Simulation summary

RbInGa2Br8 (space group P-3); r²SCAN+rVV10 shifted to the HSE06 gap; photon energy hν at the 1 per micron onset of direct absorption 3.63 eV; calculated offset of the absorption onset above the band gap 0.03 eV; photon energy hν at the 10 per micron onset of direct absorption 4.00 eV; optical absorption coefficient for vertical transitions at a wavelength of 589 nm 0.00 per μm; η_max of an ideal 0.5 μm thick solar cell (direct transitions only) 0.7 %
AlHgNaCl₄ (space group #11); r²SCAN+rVV10 shifted to the HSE06 gap; photon energy hν at the 1 per micron onset of direct absorption 4.37 eV; calculated offset of the absorption onset above the band gap 0.30 eV; photon energy hν at the 10 per micron onset of direct absorption 4.52 eV; optical absorption coefficient for vertical transitions at a wavelength of 589 nm 0.00 per μm; η_max of an ideal 0.5 μm thick solar cell (direct transitions only) 0.0 %
Cs2PbGeO4 (space group Pmmn); r²SCAN shifted to the HSE06 gap; photon energy hν at the 1 per micron onset of direct absorption 4.42 eV; calculated offset of the absorption onset above the band gap 0.28 eV; photon energy hν at the 10 per micron onset of direct absorption 4.58 eV; optical absorption coefficient for vertical transitions at a wavelength of 589 nm 0.00 per μm; η_max of an ideal 0.5 μm thick solar cell (direct transitions only) 0.0 %
VLiNa₂O₄ (space group #31); r²SCAN shifted to the HSE06 gap; photon energy hν at the 1 per micron onset of direct absorption 5.73 eV; calculated offset of the absorption onset above the band gap 0.07 eV; photon energy hν at the 10 per micron onset of direct absorption 5.78 eV; optical absorption coefficient for vertical transitions at a wavelength of 589 nm 0.00 per μm; η_max of an ideal 0.5 μm thick solar cell (direct transitions only) 0.0 %
C17H14O3S (space group P-1); r²SCAN+rVV10 shifted to the HSE06 gap; photon energy hν at the 1 per micron onset of direct absorption 3.91 eV; calculated offset of the absorption onset above the band gap 0.11 eV; photon energy hν at the 10 per micron onset of direct absorption 4.01 eV; optical absorption coefficient for vertical transitions at a wavelength of 589 nm 0.00 per μm; η_max of an ideal 0.5 μm thick solar cell (direct transitions only) 0.1 %
Ba(OH)I·4H₂O (space group #2); r²SCAN+rVV10 shifted to the HSE06 gap; photon energy hν at the 1 per micron onset of direct absorption 4.89 eV; calculated offset of the absorption onset above the band gap 0.07 eV; photon energy hν at the 10 per micron onset of direct absorption 5.79 eV; optical absorption coefficient for vertical transitions at a wavelength of 589 nm 0.00 per μm; η_max of an ideal 0.5 μm thick solar cell (direct transitions only) 0.0 %
C₇H₉NO₂S (space group #1); r²SCAN+rVV10 shifted to the HSE06 gap; photon energy hν at the 1 per micron onset of direct absorption 5.11 eV; calculated offset of the absorption onset above the band gap 0.01 eV; photon energy hν at the 10 per micron onset of direct absorption 5.19 eV; optical absorption coefficient for vertical transitions at a wavelength of 589 nm 0.00 per μm; η_max of an ideal 0.5 μm thick solar cell (direct transitions only) 0.0 %
TlCO₃ (space group #148); r²SCAN shifted to the HSE06 gap; photon energy hν at the 1 per micron onset of direct absorption 3.86 eV; calculated offset of the absorption onset above the band gap 0.83 eV; photon energy hν at the 10 per micron onset of direct absorption 4.40 eV; optical absorption coefficient for vertical transitions at a wavelength of 589 nm 0.00 per μm; η_max of an ideal 0.5 μm thick solar cell (direct transitions only) 0.1 %
C7H13CoN6 (space group P21/m); r²SCAN+rVV10 shifted to the HSE06 gap; photon energy hν at the 1 per micron onset of direct absorption 6.07 eV; calculated offset of the absorption onset above the band gap 0.04 eV; photon energy hν at the 10 per micron onset of direct absorption 7.09 eV; optical absorption coefficient for vertical transitions at a wavelength of 589 nm 0.00 per μm; η_max of an ideal 0.5 μm thick solar cell (direct transitions only) 0.0 %
SnY₂Cl₈ (space group #12); r²SCAN+rVV10 shifted to the HSE06 gap; photon energy hν at the 1 per micron onset of direct absorption 3.68 eV; calculated offset of the absorption onset above the band gap 0.22 eV; photon energy hν at the 10 per micron onset of direct absorption 4.56 eV; optical absorption coefficient for vertical transitions at a wavelength of 589 nm 0.00 per μm; η_max of an ideal 0.5 μm thick solar cell (direct transitions only) 0.5 %
ScNaS₂ (space group #166); r²SCAN shifted to the HSE06 gap; photon energy hν at the 1 per micron onset of direct absorption 3.68 eV; calculated offset of the absorption onset above the band gap 0.94 eV; photon energy hν at the 10 per micron onset of direct absorption 3.77 eV; optical absorption coefficient for vertical transitions at a wavelength of 589 nm 0.00 per μm; η_max of an ideal 0.5 μm thick solar cell (direct transitions only) 0.4 %
Cd₂PbF₆ (space group #12); r²SCAN shifted to the HSE06 gap; photon energy hν at the 1 per micron onset of direct absorption 5.60 eV; calculated offset of the absorption onset above the band gap 1.06 eV; photon energy hν at the 10 per micron onset of direct absorption 5.88 eV; optical absorption coefficient for vertical transitions at a wavelength of 589 nm 0.00 per μm; η_max of an ideal 0.5 μm thick solar cell (direct transitions only) 0.0 %
C₄H₂N₂NiO₅S (space group #4); r²SCAN+rVV10 shifted to the HSE06 gap; photon energy hν at the 1 per micron onset of direct absorption 3.89 eV; calculated offset of the absorption onset above the band gap 0.02 eV; photon energy hν at the 10 per micron onset of direct absorption 4.18 eV; optical absorption coefficient for vertical transitions at a wavelength of 589 nm 0.00 per μm; η_max of an ideal 0.5 μm thick solar cell (direct transitions only) 0.1 %
Rb6I5Br (space group C2/m); r²SCAN shifted to the HSE06 gap with spin–orbit coupling; photon energy hν at the 1 per micron onset of direct absorption 4.71 eV; calculated offset of the absorption onset above the band gap 0.09 eV; photon energy hν at the 10 per micron onset of direct absorption 5.61 eV; optical absorption coefficient for vertical transitions at a wavelength of 589 nm 0.00 per μm; η_max of an ideal 0.5 μm thick solar cell (direct transitions only) 0.0 %
Rb₂UO₂Cl₄·2H₂O (space group #2); r²SCAN shifted to the HSE06 gap; photon energy hν at the 1 per micron onset of direct absorption 4.52 eV; calculated offset of the absorption onset above the band gap 0.25 eV; photon energy hν at the 10 per micron onset of direct absorption 4.69 eV; optical absorption coefficient for vertical transitions at a wavelength of 589 nm 0.00 per μm; η_max of an ideal 0.5 μm thick solar cell (direct transitions only) 0.0 %
AuRbCl₄ (space group #15); r²SCAN+rVV10 shifted to the HSE06 gap; photon energy hν at the 1 per micron onset of direct absorption 3.22 eV; calculated offset of the absorption onset above the band gap 0.05 eV; photon energy hν at the 10 per micron onset of direct absorption 3.31 eV; optical absorption coefficient for vertical transitions at a wavelength of 589 nm 0.00 per μm; η_max of an ideal 0.5 μm thick solar cell (direct transitions only) 2.7 %
GaTlK₂I₄ (space group #10); r²SCAN+rVV10 shifted to the HSE06 gap; photon energy hν at the 1 per micron onset of direct absorption 3.76 eV; calculated offset of the absorption onset above the band gap 0.18 eV; photon energy hν at the 10 per micron onset of direct absorption 4.29 eV; optical absorption coefficient for vertical transitions at a wavelength of 589 nm 0.00 per μm; η_max of an ideal 0.5 μm thick solar cell (direct transitions only) 0.5 %
KGe₂N₃ (space group #36); r²SCAN shifted to the HSE06 gap; photon energy hν at the 1 per micron onset of direct absorption 3.86 eV; calculated offset of the absorption onset above the band gap 0.62 eV; photon energy hν at the 10 per micron onset of direct absorption 4.83 eV; optical absorption coefficient for vertical transitions at a wavelength of 589 nm 0.00 per μm; η_max of an ideal 0.5 μm thick solar cell (direct transitions only) 0.5 %
FeBi₂F₈ (space group #12); r²SCAN+U+rVV10 shifted to the HSE06 gap; photon energy hν at the 1 per micron onset of direct absorption 4.61 eV; calculated offset of the absorption onset above the band gap 1.26 eV; photon energy hν at the 10 per micron onset of direct absorption 6.20 eV; optical absorption coefficient for vertical transitions at a wavelength of 589 nm 0.00 per μm; η_max of an ideal 0.5 μm thick solar cell (direct transitions only) 0.1 %
InSb4F13 (space group I-4); r²SCAN shifted to the HSE06 gap; photon energy hν at the 1 per micron onset of direct absorption 5.06 eV; calculated offset of the absorption onset above the band gap 0.16 eV; photon energy hν at the 10 per micron onset of direct absorption 5.12 eV; optical absorption coefficient for vertical transitions at a wavelength of 589 nm 0.00 per μm; η_max of an ideal 0.5 μm thick solar cell (direct transitions only) 0.0 %
UO(P2O7) (space group C2/m); r²SCAN+rVV10 shifted to the HSE06 gap; photon energy hν at the 1 per micron onset of direct absorption 3.08 eV; calculated offset of the absorption onset above the band gap 0.04 eV; photon energy hν at the 10 per micron onset of direct absorption 3.36 eV; optical absorption coefficient for vertical transitions at a wavelength of 589 nm 0.00 per μm; η_max of an ideal 0.5 μm thick solar cell (direct transitions only) 2.8 %
Tl2HgUBr6 (space group P1); r²SCAN+U shifted to the HSE06 gap; photon energy hν at the 1 per micron onset of direct absorption 3.19 eV; calculated offset of the absorption onset above the band gap 0.42 eV; photon energy hν at the 10 per micron onset of direct absorption 4.81 eV; optical absorption coefficient for vertical transitions at a wavelength of 589 nm 0.00 per μm; η_max of an ideal 0.5 μm thick solar cell (direct transitions only) 3.2 %
C30H26F8S2 (space group P-1); r²SCAN+rVV10 shifted to the HSE06 gap; photon energy hν at the 1 per micron onset of direct absorption 3.16 eV; calculated offset of the absorption onset above the band gap 0.35 eV; photon energy hν at the 10 per micron onset of direct absorption 3.18 eV; optical absorption coefficient for vertical transitions at a wavelength of 589 nm 0.00 per μm; η_max of an ideal 0.5 μm thick solar cell (direct transitions only) 2.1 %
C₆H₉GdO₉ (space group #4); r²SCAN+rVV10 shifted to the HSE06 gap; photon energy hν at the 1 per micron onset of direct absorption 6.61 eV; calculated offset of the absorption onset above the band gap 0.19 eV; photon energy hν at the 10 per micron onset of direct absorption 7.50 eV; optical absorption coefficient for vertical transitions at a wavelength of 589 nm 0.00 per μm; η_max of an ideal 0.5 μm thick solar cell (direct transitions only) 0.0 %